With PET-OMat-S (machine-learned potential), we obtain for Ti2Nb2Ru (No. 166) a stiffness matrix element C44 of 56.47 GPa, a largest normal-mode wavenumber at the simulation cell's Brillouin-zone center of 246.9 cm^-1, a polycrystalline Poisson's ratio ν (Hill average) of 0.367, a polycrystalline P-wave velocity of 5.357 km/s, an isotropic aggregate V_S of 2.457 km/s and a Debye temperature Θ_D from the average sound velocity of 322.6 K. With PET-OMAD-S (machine-learned potential), we obtain for Hf2PdAu3 (No. 99) a stiffness matrix element C44 of 70.00 GPa and a polycrystalline Poisson's ratio ν (Hill average) of 0.353.